DFT results

formula & symmetry & case & functional & calculated band gap [eV] \\
\hline
(1 0 0)-oriented Au1 Sb4 Sn5 surface & No. 139 & 4.2 Å slab & r2SCAN+SOC & 0.00 \\
(1 0 0)-oriented Pt4 Si3 Sr2 surface & No. 119 & 8.3 Å slab & DFT-HSE06 & 0.00 \\
Cu4 Mn1 Sc5 & No. 123 & - & PBEsol+DMFT & 0.00 \\
ordered ZrSe$_{1.5}$Te$_{0.5}$ & No. 9 & 2D form, 1-layer-thick film & HSE06+D3 & 0.78 \\
Co2 Mn1 Ni4 Pt1 & No. 115 & - & PBEsol+DMFT & 0.00 \\
(1 1 0)-oriented Au1 Bi1 Sn1 surface & No. 216 & 9.7 Å slab & DFT-HSE06 & 0.00 \\
(0 1 0)-oriented ordered In$_{0.2}$Ga$_{0.2}$Al$_{0.6}$Sb surface & No. 44 & 4.4 Å slab & DFT-HSE06 & 1.63 \\
Bi1 O2 S4 Sb3 & No. 8 & - & GW (G0W0@r2SCAN) & 1.35 \\